crystal & space group & case & method & calculated band gap [eV] & measured \\
\hline
Cu$_2$CdSiTe$_4$ & #121 & lattice parameters set to Cu$_2$ZnSiTe$_4$ values & PBEsol & 0.52 & - \\
MoN$_2$F$_4$ & #2 & at p = 1 GPa & HSE06 & 2.13 & - \\
PdPtTe$_2$O$_6$ & #2 & - & revM06 & 4.25 & - \\
Mg$_2$Al$_3$GaO$_8$ & #166 & - & HSE06 & 6.39 & - \\
TiTaB$_2$ & #38 & - & vdW-DF-cx & 0.00 & - \\
LiInAs & P-3m1 & on the lattice of LiInP & B1WC & 0.81 & - \\
c-BP & - & shear strain of +1.5% between the [001] and [110] directions & GFN1-xTB (tight binding) & 2.03 & unstrained BP (F-43m): band gap 2.1 eV (indirect) \\
Cs$_2$SnBrCl$_3$I$_2$ & #42 & +2% biaxial strain parallel to (100) & HSE06 & 1.88 & - \\
SrPb3S4 & R-3m & - & mBEEF & 1.44 & - \\
Cs$_2$InAs & #38 & - & PBEsol & 0.26 & - \\
LaZnAsN & R3m & - & r2SCAN+D3(BJ)-ATM+SOC & 0.00 & - \\
Na$_3$In$_2$GaO$_6$ & #162 & - & DD-PBE0 & 4.85 & - \\